| Crystal | Symmetry | Functional | K<sub>0</sub> [GPa] |
|---|---|---|---|
| K<sub>2</sub>Co<sub>3</sub>(SO<sub>4</sub>)<sub>3</sub>(OH)<sub>2</sub>·2H<sub>2</sub>O | #36 | r²SCAN+U | 47 |
| Cu<sub>2</sub>HgS<sub>3</sub>SnTe | #8 | DFT (r2SCAN) | 63 |
| GaLaZn<sub>2</sub> | #38 | DFT (r2SCAN) | 68 |
| PSe<sub>2</sub>Y<sub>3</sub> | #164 | DFT (r2SCAN) | 84 |
| Sr5Ge3 | I4/mcm | DFT (r2SCAN) | 32 |
| Dy<sub>3</sub>NiSi<sub>2</sub> | #62 | DFT (r2SCAN) | 85 |
| SrMg7Ag5 | Imm2 | DFT (r2SCAN) | 55 |
| Bi2PtFeZr2 | #122 | DFT (r2SCAN) | 131 |
| orthorhombic BaI2 | Pnma | r²SCAN+rVV10 | 24 |
| Sr6Zn5 | Immm | DFT (r2SCAN) | 24 |
| AsBBaS<sub>4</sub> | #62 | r²SCAN+rVV10 | 32 |
| IrSiV<sub>6</sub> | #200 | DFT (r2SCAN) | 230 |